[r2SCAN+D3(BJ)] ZrHfCa₂O₆ (C2/m): computed bandgap energy = 3.52 eV
[SCAN0] InScY₂N₄ (P4mm): computed bandgap energy = 2.46 eV
[DFT (PBEsol)] K₂RbFrOBr₂ (I4mm), at the lattice parameters of FrRbK₂OI₂: lowest q = 0 optical phonon frequency ν_opt (minus sign if imaginary) = 29.11 1/cm
[DFT (PBEsol)] ZnAlAsS (R3m): elastic stiffness constant C13 = 39.96 GPa, elastic stiffness constant C33 = 140.9 GPa, elastic stiffness constant C44 = 32.31 GPa, Hill-averaged Poisson ratio = 0.282, longitudinal sound speed in the polycrystalline material = 5.562 km/s, polycrystalline transverse sound velocity = 3.063 km/s
[vdW-DF-cx] AuLiCuPSe4 (I-4): computed minimum direct band gap = 0.494 eV
[LDA+SOC] CaSrSb (I4/mmm), under 4 GPa: volume = 29.1 A^3/atom
[AM05] AuIn2 (Fm-3m), +0.8% uniaxial strain along [111]: lowest q = 0 optical phonon frequency ν_opt (minus sign if imaginary) = 117.5 1/cm
[PET-MAD-S 1.6+D3(BJ) (machine-learned potential)] AlIn3Sb4 (P-43m): E_mix (ref. InSb and AlSb, both F4̄3m) = 9.107 meV/atom